(101) Ta2Si surface (#140), terminated by Ta over Si / DFT (r2SCAN) / specific surface energy: 2.78 J/m^2
Hf2Si0.25Ga0.75 (I4/mcm), random alloy / DFT (r2SCAN) / mixing enthalpy: -0.3 meV per atom / solid-solution interaction parameter W: -0.005 eV per shared site / calculated density: 11.92 g/cc / excess volume over the linear Vegard interpolation between end members: 0.1 %
alpha-Ga4GeO8 (C2/m), (010) surface, ending in Ga4GeO8 over Ga4GeO8 / DFT (r2SCAN) / specific surface energy: 1.67 J/m^2
Fe0.25Mn0.75B4 (#58), configurationally random alloy / DFT (r2SCAN) / average Fe–B nearest-neighbor distance: 2.14 Å / average Mn–B nearest-neighbor distance: 2.14 Å
A15 Nb3Si (Pm-3n), (110) surface, ending in Si over Nb and, on the other side, ending in Nb over Nb and Nb / DFT (r2SCAN) / surface energy averaged over both terminations: 2.18 J/m^2 / average of the principal surface stresses (mean of both faces, tension positive): 2.1 N/m
sinoite (Si2N2O), carbon at the nitrogen position complexed with antisite nitrogen on the oxygen sublattice / DFT (r2SCAN) / minimum energy found with respect to the nearest pair for charge -2 and defect–defect distance 3.89 Å: -0.11 eV
monoclinic Al2SrO4, native oxygen interstitial, in the growth that favours it most / r²SCAN with HSE06 band edges / defect formation enthalpy with the Fermi energy at midgap: 2.20 eV
Lu3B5O12 (#53), native oxygen interstitial / hybrid DFT (HSE06) / (-/2-) level relative to the valence band maximum: 4.07 eV / (-/2-) level's depth below the conduction band minimum: 3.10 eV
(10-14) HoRbSe2 surface (#166), terminated by Se over RbHo, from the bulk band edges / r²SCAN+rVV10 (remark: 4f levels left out) / IP: 4.76 eV
ScOCl (Pmmn), Cl vacancy / hybrid DFT (HSE06) (remark: further charges may be stable) / (+/0) level relative to the valence band maximum: 4.75 eV / donor ionization energy (+/0): 1.25 eV
(1-11) NaP15 surface (#2), terminated by 3 P over 3 P and 3 P, from the bulk band edges / hybrid DFT (HSE06) / electron affinity (EA): 3.78 eV
K2TiF5 (Pnma), (001) surface, ending in K over 2 F, K and 2 F / r²SCAN+U / specific surface energy: 0.26 J/m^2
Ag2ZnZr2F14 (C2/m), (100) surface, ending in AgF3 over Zr, from the bulk band edges / DFT (r2SCAN) / electron affinity (EA): 7.34 eV
cuspidine-type Ga2Pr4O9, silicon at the gallium position, site 4e at 0.28 0.69 0.87, in the growth that favours it most / r²SCAN with HSE06 band edges / defect formation enthalpy with the Fermi energy at midgap: -0.96 eV
(10-10) Ba3RhC3N3 surface (#176), terminated by N over Ba, from the bulk band edges / DFT (r2SCAN) / electron affinity (EA): 1.29 eV
RbGe3As3 (Pnma), Se on As's site, site 4c at 0.12 0.25 0.42, in the growth that favours it most / r²SCAN+rVV10 with HSE06 band edges / defect formation enthalpy with the Fermi energy at midgap: 1.12 eV
AlMgYSe4 (#74), scandium at the magnesium position / hybrid DFT (HSE06) / (+/0) level relative to the valence band maximum: 1.37 eV / donor ionization energy (+/0): 0.02 eV
AuAsO4 (#15), sulfur at the oxygen position, site 8f at 0.02 0.23 0.07, in equilibrium with the phases into which the crystal would decompose / r²SCAN with HSE06 band edges / E_f(q = +2, EF = E_VBM): 4.68 eV / E_f(q = +1, EF = E_VBM): 4.08 eV / E_f(q = 0, EF = E_VBM): 4.94 eV
(110) Pt2Pd4La surface (#139), terminated by Pd over 2 Pt and, on the other side, terminated by LaPd2 over Pd / DFT (r2SCAN) / surface energy averaged over both terminations: 1.44 J/m^2 / average of the principal surface stresses (mean of both faces, tension positive): 2.2 N/m
(001) Rb2S5 surface (#19), terminated by Rb over S / r²SCAN+rVV10 / tensile surface stress τ averaged over in-plane directions: 0.2 N/m
(10-10) AgCaSb surface (#186), terminated by half a layer of Ca over AgSb, from the bulk band edges / r²SCAN+rVV10 / electron affinity (EA): 1.69 eV
NbTaSe (#129) / r²SCAN+rVV10 / E_exf per unit area: 35.2 meV/Å^2 / E_exf per atom: 67 meV per atom / N(EF) of the monolayer: 0.68 per eV per atom / work function of the layer: 3.93 eV / monolayer thickness between outermost atomic centers: 7.21 Å
(101) ReCsO4 surface (#62), terminated by O over O, Re, O, ReO2, 2 O and Cs, from the bulk band edges / DFT (r2SCAN) / electron affinity (EA): 3.96 eV
ordered Ga0.5Al0.5P (#160), neutral phosphorus monovacancy, site 3a at 0 0 0.62, P-rich / DFT (r2SCAN) / ΔEf without atomic relaxation: 4.43 eV / Δμ_tot: 1 Bohr magnetons
RhZnF5 (#15), dysprosium at the zinc position / hybrid DFT (HSE06) (remark: further charges may be stable; 4f levels left out) / (+/0) level relative to the valence band maximum: 2.52 eV / donor ionization energy (+/0): 0.71 eV
(001) MoAlCa2O6 surface (#14), terminated by half a layer of Ca2O2 over 2 O / r²SCAN+U / occupied surface-state level above the bulk VBM: 0.37 eV / tensile surface stress τ averaged over in-plane directions: -0.4 N/m
(11-20) Tb3WO9B surface (#173), terminated by Tb over TbO2, from the bulk band edges / hybrid DFT (HSE06) (remark: 4f levels left out) / electron affinity (EA): 1.65 eV
(110) PdP2 surface (#15), terminated by half a layer of Pd over P, from the bulk band edges / DFT (r2SCAN) / electron affinity (EA): 4.34 eV
zinc-blende GaN (#216), neutral gallium monovacancy, Ga-rich / DFT (r2SCAN) / ΔEf without atomic relaxation: 7.94 eV / Δμ_tot: 3 Bohr magnetons
ordered Hg0.75Zn0.25S (#215), native sulfur interstitial, in the growth that favours it most / r²SCAN+rVV10 with HSE06 band edges (remark: further charges may be stable) / E_f(q = +4, EF = E_VBM): 0.10 eV / E_f(q = +3, EF = E_VBM): 0.24 eV / E_f(q = +2, EF = E_VBM): 0.29 eV / E_f(q = +1, EF = E_VBM): 0.82 eV / E_f(q = 0, EF = E_VBM): 1.44 eV
ordered ZnTe0.5S0.5 (#8), antisite sulfur on the zinc sublattice, site 2a at 0.23 0 0.75 / r²SCAN with HSE06 band edges / unpaired electron count at charge +1: 1 / unpaired electron count at charge 0: 0.00 / unpaired electron count at charge -1: 1 / unpaired electron count at charge -2: 0.00
Sn3TiO8 (#71), fluorine at the oxygen position, site 8m at 0.24 0 0.19, in the growth that favours it most / r²SCAN with HSE06 band edges (remark: further charges may be stable) / defect formation enthalpy with the Fermi energy at midgap: -0.77 eV